LDA gives a 2D form of r-boron nitride (No. 160) (4 ML) a hole mass (harmonic mean over directions) of 1.095 m_e.
PBE predicts that Cd substituting for In (site 3 of 5) in In5GaP2As4 (Pm) (1 in 10) has a lattice constant a of 7.429 Å, a lattice constant b of 4.212 Å, a lattice constant c of 10.51 Å, a mean distance from the doped site to its 4 nearest neighbours of 2.629 Å and a change in volume per atom of -0.474 %.